Calculated properties

Crystal, System, Method, Remark, "log k_b (base 10, backward reaction, s⁻¹) at 250 °C"
pristine W(110), "reaction [CH3S]* + Mo(CO)6 → [CH3S]Mo(CO)5* + CO at a full inhibitor layer of methanethiol (bound by MeSH → CH3S* + ½ H2; 8.1 per nm²), 1.48 nm² surface unit cell, gas-phase pressure of 10 Pa", transition-state theory on r2SCAN+rVV10, "not checked against measurements; a higher saddle may lie on the way; a product has no bond to the surface, and might desorb; from a constrained structure, not a true saddle; with estimated vibrations", 0.1